Simulation summary

Within r2SCAN+rVV10, Rb6OI2 (#225) is found to have an E_f of -1.06 eV atom⁻¹.